{"formula": "Ti2MnCu2O8", "sg": "C2/m, monoclinic", "xc": "r2SCAN+U", "modulus of rigidity [GPa]": 66, "Young's modulus E [GPa]": 173}
{"formula": "Ga8Ni9Mg2", "sg": "I4/m, tetragonal", "xc": "r²SCAN", "ΔEf [eV/atom]": -0.35}